Cu (space group Fm-3m), cleavage through a sheet of Au on Cu sites in the (111) plane, 4.52 Au per nm² or 1 per 4 primitive cells of the plane, neutral cell, cut between atomic planes 2.06 Å apart
functional: r2SCAN+rVV10 on r2SCAN geometries
remark: not checked against measurements
rigid ΔW_sep per Au atom (doped minus pure crystal): -0.53 eV
σ_max of the rigid traction–separation curve (estimated at the r²SCAN peak position): 21.5 GPa
relative change in peak traction compared with the pure crystal, estimated at the r2SCAN peak opening: -10.6 %